DFT results

LiAlF4 in Cmmm
functional: r2SCAN
ΔEf: -3.66 eV per atom

hexagonal Sc₃CuIn₃Si₂ in P6̄2m
functional: PET-OMAD-S (machine-learned potential)
ΔEf: -0.49 eV per atom

cubic Zr₄AlN₃ in Pm3̄m
functional: LDA
ΔEf: -1.15 eV per atom

Ca2Zn3S5 in R3m
functional: PBEsol
ΔEf: -1.17 eV per atom